{"compound": "Sr2LaZn6", "space_group": "P6/mmm", "method": "r2SCAN", "states at the Fermi level per eV per atom of its element (Sr 4d)": 1.04, "states at the Fermi level per eV per atom of its element (La 5d)": 1.72, "states at the Fermi level per eV per atom of its element (La 4f)": 0.17, "states at the Fermi level per eV per atom of its element (Zn 3d)": 0.008}
{"compound": "Na2ZnSi3O8", "space_group": "No. 4", "method": "r2SCAN shifted to the HSE06 gap", "refractive index at long wavelengths": 1.55, "electronic permittivity": 2.41, "refractive index at 589 nm": 1.57, "birefringence at long wavelengths": 0.003, "birefringence at 589 nm": 0.003, "Abbe number": 70}
{"compound": "Na2TlAgCl6", "space_group": "No. 146", "method": "r2SCAN+rVV10 shifted to the HSE06 gap", "refractive index at 589 nm (across c)": 2.21, "refractive index at 589 nm (along c)": 2.30}
{"compound": "Rb3NaTi2Cl9", "space_group": "No. 8", "method": "HSE06", "calculated least direct gap [eV]": 0.91}
{"compound": "KCeSiSe4", "space_group": "No. 4", "method": "r2SCAN+rVV10", "distance to the next valence band of its spin [eV]": 0.00, "distance to the valence top of the other spin [eV]": 1.01}
{"compound": "Cs3CaTc2O8", "space_group": "No. 164", "method": "r2SCAN", "volume [Å³ per atom]": 20.0}
{"compound": "K2CaZrSe4", "space_group": "No. 10", "method": "r2SCAN+rVV10", "field gradient Vzz (Ca) [×10²¹ V/m²]": 0.91, "field gradient's asymmetry (Ca)": 0.57, "quadrupole coupling size (Ca) [MHz]": 0.900, "highest NQR line (Ca) [MHz]": 0.186, "field gradient Vzz (Zr) [×10²¹ V/m²]": -6.49, "field gradient's asymmetry (Zr)": 0.20}
{"compound": "ordered TiTa1.5Nb0.5", "space_group": "No. 11", "method": "r2SCAN", "resistivity times mean free path along worst axis [×10⁻¹⁶ Ω m²]": 17.5}
{"compound": "MgZr2As2", "space_group": "P4/mbm", "method": "r2SCAN", "absorption of a small sphere in water (400 to 700 nm) [μm²/μm³]": 11, "absorption of a small sphere in water (700 to 1350 nm) [μm²/μm³]": 3.6}
{"compound": "Na5AsS4Cl2", "space_group": "Amm2", "method": "r2SCAN+rVV10", "mean Bader basin volume (Na) [Å³]": 9.9, "mean Bader basin volume (As) [Å³]": 14.3, "mean Bader basin volume (S) [Å³]": 36.8, "mean Bader basin volume (Cl) [Å³]": 36.8}
{"compound": "PTe2O7", "space_group": "No. 29", "method": "r2SCAN", "mean Bader charge (P) [e]": 3.86, "mean Bader charge (Te) [e]": 2.70, "mean Bader charge (O) [e]": -1.32}
{"compound": "GaTi3VSe8", "space_group": "No. 160", "method": "r2SCAN", "volume [Å³ per atom]": 21.9}
{"compound": "BaHo2CoO5", "space_group": "Pnma", "method": "r2SCAN+U", "electron density of states mass [m_e]": 4.9, "effective density of conduction states at 300 K [per cm³]": 2.7e+20, "distance to the next conduction band of its spin [eV]": 0.00, "hole mass [m_e]": 40, "hole density of states mass [m_e]": 20, "effective density of valence states at 300 K [per cm³]": 2.2e+21}
{"compound": "K3La3PuO8", "space_group": "No. 166", "method": "HSE06", "calculated least direct gap [eV]": 3.36}
{"compound": "La6ZrO12", "space_group": "No. 148", "method": "r2SCAN", "plasma frequency [eV]": 0.58, "rms Fermi velocity [×10⁵ m/s]": 0.83, "resistivity times mean free path [×10⁻¹⁶ Ω m²]": 132, "lowest plasma frequency [eV]": 0.55, "highest plasma frequency [eV]": 0.63, "resistivity times mean free path along best axis [×10⁻¹⁶ Ω m²]": 115}
{"compound": "NdVO3", "space_group": "No. 2", "method": "r2SCAN+U", "largest spin moment within a sphere without 4f moments [μB]": 1.49, "best other order less best altermagnet [meV per magnetic atom]": -0.3}